crystal & symmetry & case & theory & remark & electron effective mass m* [m₀] \\
\hline
Cd2HgF6 & P-3m1 & +1.5% biaxial strain in the (0001) plane & r²SCAN & - & 0.42 \\
ordered W$_{0.5}$Mo$_{0.5}$Te$_{2}$ & Cm, no. 8 & - & LDA & doubtful & 0.52 \\
Hf$_{3}$S$_{4}$Se$_{2}$ & - & 2D sheet, uniaxially strained in-plane by +0.5%, normal to a shortest lattice vector & PBE & doubtful & 0.41 \\
PtZnO2 & P4/nmm & -0.75% biaxial strain in the (001) plane & rev-vdW-DF2 & doubtful & 0.21 \\